DFT results

compound & space group & system & functional & remark & result \\
\hline
monoclinic BaSrAg$_{2}$S$_{2}$Se & Cm & - & r2SCAN meta-GGA & - & electron effective mass 0.29 m₀ \\
orthorhombic ordered Rb$_{0.5}$K$_{0.5}$AuSe$_{0.25}$S$_{0.75}$ & Imm2 & - & r2SCAN meta-GGA & - & orientationally averaged electronic relative permittivity ε$_{r}$,∞ 4.298; n$_{∞}$ (orientational average) 2.073 \\
CuCd2GaTe4 & I-4 & - & HSE06 hybrid DFT & - & lowest optical phonon frequency at Γ (imaginary shown as negative) 44.00 cm-1 \\
monoclinic Cu$_{2}$MgSnSSe$_{3}$ & Cm & - & r2SCAN meta-GGA & - & lowest optical phonon frequency at Γ (imaginary shown as negative) 60.49 cm-1 \\
pseudocubic Si$_{3}$P$_{4}$ & P$\bar{4}$3m & +1.5% biaxial strain in the (110) plane & DFT (PBEsol) & - & strain energy per atom 4.443 meV atom⁻¹; mean in-plane normal stress in the tension-positive convention 2.587 GPa \\
rhombohedral Ta$_{2}$NbMo$_{3}$ & R$\bar{3}$m & - & DFT-LDA & - & formation energy from the elements 0.1 eV per atom \\
orthorhombic Al$_{3}$NP$_{2}$ & C222 & - & r2SCAN meta-GGA & - & direction-averaged hole mass m$_{h}$ (harmonic mean) 0.516 m₀ \\
hexagonal Hf$_{5}$ZrO$_{6}$ & P$\bar{6}$ & - & MACE-MPA-0 (machine-learned potential) & - & aggregate shear-wave velocity V$_{S}$ 2.030 km s⁻¹; Debye temperature (elastic) 291.3 K \\
rhombohedral ordered ZnS$_{0.75}$Te$_{0.25}$ & R3m & -4.5% uniaxial strain along [0001], other dimensions held & DFT (PBEsol) & - & strain energy per atom 18.01 meV atom⁻¹; uniaxial stress (+ tensile, − compressive) -6.140 GPa \\
InSnF5 & Immm & +1.5% biaxial strain in the (001) plane, other dimensions held & HSE06 hybrid DFT & - & calculated minimum direct energy gap 4.038 eV \\
rhombohedral ordered In$_{0.25}$Ga$_{0.75}$P$_{0.25}$As$_{0.75}$ & R3m & +1% uniaxial strain along [1-100] & r2SCAN meta-GGA & - & average lateral strain -0.225 % \\
tetragonal MgIrGa & I4mm & - & r2SCAN meta-GGA & - & average volume per atom 15 Å3/atom \\
rhombohedral LaBiRuAlO$_{6}$ & R3 & - & r2SCAN meta-GGA & - & density of states N(E) averaged over approximately E$_{F}$ ± 0.4 eV 0.302 states/eV per atom; spin polarization near E$_{F}$ -91.20 %; ω$_{max}$(Γ) of the simulation cell 719.8 cm-1; largest single-site spin moment (m$_{max}$) 0.652 Bohr magnetons; La$_{2}$RuAlO$_{6}$–Bi$_{2}$RuAlO$_{6}$ mixing energy (R$\bar{3}$ endmembers as reference) -5.528 meV atom⁻¹ \\
ZrIn2Ga & I4/mmm & - & PBEsol+SOC & - & density of states N(E) averaged over approximately E$_{F}$ ± 0.2 eV 0.304 states/eV per atom; avg. Fermi velocity v$_{F}$ 7.177 10⁵ m/s \\
hexagonal Ta$_{4}$AuSiC$_{2}$ & P$\bar{6}$m2 & - & HISS & - & density of states N(E) averaged over approximately E$_{F}$ ± 0.2 eV 0.285 states/eV per atom \\
tetragonal ordered Ba$_{0.25}$Ca$_{0.75}$Se & P4/mmm & at 4 GPa & DFT (PBEsol) & - & lowest optical phonon frequency at Γ (imaginary shown as negative) 43.70 cm-1; orientationally averaged electronic relative permittivity ε$_{r}$,∞ 6.032; n$_{∞}$ (orientational average) 2.456; birefringence (n$_{e}$ − n$_{o}$) 0.004 \\
monoclinic Ca$_{2}$VN$_{3}$ & C2/c & - & HSE06 hybrid DFT & - & mass per unit volume 3.385 g/cm^3; mean nearest-neighbor separation 1.970 Å; unit-cell parameter a 10.21 Å; lattice constant b 6.568 Å; lattice constant c 5.764 Å; angle between the a and c axes of the conventional cell 118.5 ° \\
orthorhombic carbon diselenide (CSe$_{2}$) & Cmce & at 1.5 GPa & rVV10 & doubtful: two programs disagree under rVV10 & lowest optical phonon frequency at Γ (imaginary shown as negative) 43.71 cm-1 \\
rhombohedral HgZn$_{5}$S$_{4}$Te$_{2}$ & R3 & - & MS0 & doubtful: it includes the strain energy of another functional's geometry & formation energy from the elements -0.6 eV per atom \\
orthorhombic Zr$_{4}$RuCu & Cmmm & +0.5% biaxial strain in the (100) plane & r2SCAN meta-GGA & - & maximum first-shell bond length around zirconium 3.305 Å; strain component in the direction normal to (100) -0.490 % \\
monoclinic ordered Al$_{0.25}$In$_{0.75}$P$_{0.75}$Sb$_{0.25}$ & Pm & +2.4% uniaxial strain along [100] & r²SCAN+SOC & - & average volume per atom 27 Å3/atom \\
hexagonal SrPd$_{2}$Al$_{3}$ & P6/mmm & - & SevenNet-l3i5 (machine-learned potential) & - & average volume per atom 19 Å3/atom \\
CoNiCd2 & P4/mmm & - & r2SCAN meta-GGA & - & average volume per atom 15 Å3/atom \\
cubic Pt$_{6}$AuAs & Fm$\bar{3}$m & - & HISS & - & compression modulus 239 GPa \\